First-principles data

Task: estimate the SOGGA result for Sc5AsTe5(100) surface [No. 12] (18.1 Å film).
Answer: DOS near EF (about ±0.2 eV) 0.533 states/eV per atom

Q: What does AM05 give for CuGaSnSiO6 [No. 146] (remark: doubtful: it includes the strain energy of another functional's geometry)?
A: The ΔH_mix relative to CuGaSn2O6 (R3) and CuGaSi2O6 (R3) is -3.133 meV atom⁻¹.

Task: estimate the GGA-PBEsol result for a substitutional Ti impurity at the Zr site in HfZr2B6 [No. 191] (1 in 12).
Answer: ΔE_sub 0.23 eV

Task: estimate the sX-LDA result for the neutral Al vacancy (4-fold site) in Sr2AuZn4Al3 [No. 115] (40-atom cell).
Answer: DOS near EF (about ±0.4 eV) 0.419 states/eV per atom

Q: What does SOGGA11 give for RbBaHgBi [F-43m]?
A: The calculated largest spacing between adjacent energy levels near the Fermi level is 1.214 eV and the calculated HOMO-LUMO energy gap ΔEHL is 1.214 eV.

Q: What does SG4 give for a neutral In-on-Ag antisite in ScAg2In [Fm-3m] (64-atom cell) (remark: doubtful)?
A: The DOS near EF (about ±0.4 eV) is 0.419 states/eV per atom.

Task: estimate the HISS result for the neutral Ag vacancy (site 2 of 2) in PdAuAg6 [No. 187] (24-atom cell).
Answer: DOS near EF (about ±0.4 eV) 0.233 states/eV per atom

Task: estimate the WC result for SnHg3Se4 [No. 121] (remark: without LO-TO splitting).
Answer: ω_max(Γ) 176 1/cm

Task: estimate the SevenNet-0 (machine-learned potential) result for Ga7P2As3Sb2 [No. 160].
Answer: incompressibility 53 GPa

Task: estimate the vdW-DF2 result for Cs3Au2Br(110) surface [No. 123] (8.9 Å film) (remark: doubtful: it includes the strain energy of another functional's geometry).
Answer: surface energy σ 0.21 J/m²

Q: What does revM11 give for AgLaO2 [No. 166]?
A: The calculated E_gap is 9.33 eV.

Task: estimate the r2SCAN+SOC result for a substitutional Ge impurity at the Si site (site 4 of 4) in Nb4IrPd3Si4 [No. 6] (1 in 8).
Answer: DOS near EF (about ±0.4 eV) 0.500 states/eV per atom

Task: estimate the HSE result for CsNa2SbSe4 [No. 121].
Answer: calculated largest spacing between adjacent energy levels near the Fermi level 2.642 eV and calculated HOMO-LUMO energy gap ΔEHL 2.642 eV

Q: What does r2SCAN+D3(BJ) give for neutral antisite Zn on the Sn sublattice (site 2 of 2) in Cd3ZnSn2O8 [No. 6] (28-atom cell)?
A: The total spin magnetic moment of the cell is 2 μB and the largest local spin magnetic moment μ_spin is 0.299 μB.

Task: estimate the MS0 result for Zn8SSe7 [No. 156].
Answer: calculated largest spacing between adjacent energy levels near the Fermi level 1.842 eV and calculated HOMO-LUMO energy gap ΔEHL 1.842 eV

Q: What does GGA-PBEsol give for CsRbNb2N4 [No. 216]?
A: The mean atomic volume is 21.6 Å^3/atom.

Q: What does r²SCAN give for CrAl8 [No. 139]?
A: The DOS near EF (about ±0.4 eV) is 0.438 states/eV per atom, the spin polarization P close to the Fermi level is 7.22 % and the largest local spin magnetic moment μ_spin is 3.177 μB.

Task: estimate the WC result for a substitutional In impurity at the Si site in MgCu2SiS4 [No. 31] (1 in 4) (remark: doubtful: it includes the strain energy of another functional's geometry).
Answer: ΔE_sub 1.23 eV

Task: estimate the r²SCAN result for Ti3MoSi4 [Cmc21].
Answer: heat of formation -0.66 eV per atom

Q: What does PBEsol+DMFT give for VIrGa(10-10) surface [No. 189] (6.2 Å film)?
A: The calculated E_gap is 0.00 eV.

Q: What does r2SCAN+D4 give for the (110) surface of CdSiP2 [I-42d] (6.0 Å film) (remark: doubtful: it includes the strain energy of another functional's geometry)?
A: The surface energy σ is 0.93 J/m².

Task: estimate the r²SCAN result for the (111) surface of Zr2Ir6B [Fm-3m] (13.9 Å film).
Answer: surface energy σ 2.56 J/m²

Task: estimate the rVV10 result for a two-dimensional crystal of Hf3S4Se2 [No. 157] (3 layers).
Answer: E_vac − E_CBM 5.19 eV

Q: What does PET-OMAD-S (machine-learned potential) give for Be8Hf3Zr [No. 69]?
A: The transverse sound velocity vt of the polycrystalline aggregate is 3.319 km/s and the elastic Debye temperature θD is 464.6 K.

Task: estimate the GGA-PBEsol result for In substituting for Al in Rh6Al2B [Fm-3m] (1 in 8).
Answer: ΔE_sub 0.96 eV

Task: estimate the BLYP result for calcium stannate(11-20) surface [No. 148] (8.3 Å film).
Answer: calculated smallest direct gap 2.231 eV

Task: estimate the optB88-vdW result for a substitutional Ga impurity at the Au site (next to 4 In and 4 Sb) in Au3In3BiSb2 [No. 156] (1 in 12) (remark: doubtful).
Answer: DOS near EF (about ±0.4 eV) 0.393 states/eV per atom

Task: estimate the HISS result for Cs2BaI4(010) surface [No. 12] (10.2 Å film).
Answer: calculated smallest direct gap 4.720 eV

Q: What does HSE give for Ga8P3As5 [No. 160]?
A: The calculated largest spacing between adjacent energy levels near the Fermi level is 1.746 eV and the calculated HOMO-LUMO energy gap ΔEHL is 1.746 eV.

Task: estimate the optPBE-vdW result for a substitutional Sn impurity at the As site in AsP3 [No. 8] (1 in 12).
Answer: calculated HOMO-LUMO energy gap ΔEHL 0.000 eV

Q: What does GGA-PBEsol give for Sn4GeTe5 [No. 79]?
A: The mean atomic volume is 30.2 Å^3/atom.

Task: estimate the HSEsol result for monoclinic Pt3Si.
Answer: DOS near EF (about ±0.4 eV) 0.196 states/eV per atom